{"formula": "bare TiN(100)", "case": "reaction [C4H12NSi]* + Mo(NMe2)4 → NMe2* + [C4H12NSi]Mo(NMe2)3* (Mo(NMe2)4 = tetrakis(dimethylamido)molybdenum) at a full inhibitor layer of bis(dimethylamino)dimethylsilane (bound by SiMe2(NMe2)2 → SiC4H12N* + C2H6N*; 1.1 per nm²), 1.78 nm² cell", "xc": "r2SCAN+rVV10", "remark": "not checked against measurements; a higher saddle may lie on the way; from a constrained structure, not a true saddle; its electronic state is in doubt", "activation barrier (from the adsorbed state) [eV]": 4.11}
{"formula": "a 4-atom Rh cluster on bare GaN(10-10)", "case": "unreacted with the surface", "xc": "GGA-PBEsol", "remark": "the same calculation in r2SCAN+rVV10 missed its lab check; a larger cell may hold a lower, longer shape", "energy of the heaped or upright form less the flat-lying form [eV]": 0.51}